DFT (r2SCAN) gives a Si dangling bond (backed by three Si, a centre of the Pb family) near the interface of structural model 2 of the Si(001)/SiO2 interface (1.2 Å into the Si from interface 2, total charge 0, reaction: Si-H + HF → Si-F + H2) (remark: one path at one site in one model; the products have a lower arrangement; not checked against measurements) an E_FS relative to isolated neutral passivated site + HF(g) of -0.38 eV. DFT (r2SCAN) gives a Si dangling bond (backed by two Ge and one Si) near the interface of HfO2/SiO2 on Si0.75Ge0.25(001) strained to Si (0.6 Å into the Si0.75Ge0.25 from interface 4, the lower (001) face of Si0.75Ge0.25 against SiO2, total charge 0, reaction: Si-H + HF → Si-F + H2) (remark: one path at one site in one model; the products have a lower arrangement; not checked against measurements) an E_FS relative to isolated neutral passivated site + HF(g) of -0.41 eV. r2SCAN+rVV10 predicts that a Si DB backed by three O atoms near the Si0.75Ge0.25(001)/SiO2 interface, Si0.75Ge0.25 strained to Si (3.6 Å into the amorphous SiO2 from interface 2, total charge 0, reaction: Si-H + HF → Si-F + H2) (remark: one path at one site in one model; the products have a lower arrangement; not checked against measurements) has an E_FS relative to isolated neutral passivated site + HF(g) of -1.54 eV.